Crystal & Symmetry & Case & Theory & Workfunction [eV] \\
\hline
ScHfAu4 & P4/mmm & (110)-oriented surface, slab thickness = 7.5 Å & r²SCAN+D3(BJ) & 4.43 \\